{"compound": "wurtzite AlN", "space_group": "P63mc", "system": "Ni on Al's site, neutral, 3 unpaired electrons", "method": "HSE06", "Ni-N bond length (3 nearest N atoms) [Å]": 1.93, "Ni–N bond-stretching force constant (3 nearest N neighbours) [eV/Å²]": 7.1, "Ni–N distance (4th nearest N atom) [Å]": 1.95, "k_stretch(Ni–N) for the 4th nearest N [eV/Å²]": 6.4}